Within r2SCAN on r2SCAN+rVV10 geometries, a free-standing (001) film of 6 cation layers cut from polar orthorhombic (Pca21) HfO2 (polar axis c, 1×2 cell, with 2 × (OH⁻ added on the positive face and H⁺ added on the negative face), doped with 1 Ti for Hf per 52 Å² cell, dopants in the outermost cation layer at the polarization's positive face) (remark: not checked against measurements) is found to have a solution energy E_sol referenced to rutile-phase TiO2 and monoclinic HfO2 of -0.740 eV per Ti.
a free-standing (-111) slab of monoclinic (P21/c) ZrO2 with 6 cation layers (bare, doped with 1 Ti for Zr per 44 Å² cell, dopants in the middle layers) was studied in r2SCAN+rVV10 (remark: not checked against measurements), where its solution energy E_sol referenced to rutile-phase TiO2 and monoclinic ZrO2 equals 0.394 eV per Ti and its magnitude of the doping-induced change in the vacuum-level step equals 0.08 eV.